Task: estimate the r2SCAN, harmonic result for Th2PbC (R-3m, #166) (element: Pb).
Answer: r2SCAN rms vibrational amplitude of Pb per Cartesian direction at 298 K 0.138 angstrom